Computed values

Calculations on a surface O atom (bonded to 2 H and Hf; donating an H bond to Br; 0.4 Å above the adsorbate-free surface's top heavy atom) beside reacted HBr (split into Br (on Hf) and H (on O)) on (-111)-oriented monoclinic HfO2 after surface hydroxylation (2.3 × 10¹⁴ terminal and 2.3 × 10¹⁴ bridging OH groups/cm²) (0.76 nm⁻² coverage) with HSE06 ΔSCF on r2SCAN+rVV10 geometries (remark: its lab check passed, but had no case like this; other products may be lower) yield an O 1s core ionization energy (relative to the vacuum level of the surface with no adsorbate, calibrated using one experimental peak) of 538.61 eV and an O 1s BE shift from the substrate signal of 3.42 eV.